formula	system	theory	remark	energy of removal at the most favourable site found, using surface ligands where any are needed [eV]
rearranged OH-terminated amorphous InGaZnO4 after adsorption of 6.9 HCl/nm²	removal of one surface atom as H2O(g), lateral cell area of 1.16 nm²	r²SCAN+rVV10	not checked against measurements; a rebuilt layer, which a real surface needn't reach; an upper bound; one patch of a glass that a learned potential made	0.76
H/Al(110) with 4.4 H atoms nm⁻² adsorbed on the originally clean surface	removal of one surface atom as AlH3(g), lateral cell area of 0.90 nm²	RPBE//r²SCAN+rVV10	not checked against measurements; a rebuilt layer, which a real surface needn't reach; an upper bound	1.10